Computed values

Compound; Symmetry; Theory; Remark; Enthalpy of mixing ΔH_mix from the Cmmm end members Nb5Rh and Nb5Co [meV atom⁻¹]
Nb10CoRh; C2/m; HISS; doubtful: the cell and its end members may not have kept one structure; 2.809